DFT results

When the point defect Si_Sn[0] (site 1 of 2) in Si5GeSn4 (I-4m2, No. 119) (30-atom supercell, elemental reference states) is calculated with DFT-PBEsol, the E_f is -0.11 eV.

We ran DFT-PBEsol on the point defect Si_Ga (next to 12 Ga) in AgGa7 (Fm-3m, No. 225) (1 out of 28) (remark: doubtful) and found that its density of states within about 0.4 eV of the Fermi energy is 0.400 states/eV per atom.